DFT results

formula, symmetry, system, functional, ⁹¹Zr quadrupole coupling constant C_Q [MHz], net spin within the atom's Voronoi cell [electrons]
monoclinic zirconium(IV) oxide, "P2_1/c, No. 14", "(Al_{Zr} + N_{O}) complex, charge +3, spin 1/2, on the O site with 3 Zr at a mean 2.09 Å, about C1 symmetry, nucleus: Zr with 6 O at 2.01 to 2.28 Å and 1 N at 2.86 Å, 2.86 Å from the atom with the most spin", r2SCAN on HSE06 geometries, 57.0, 0.017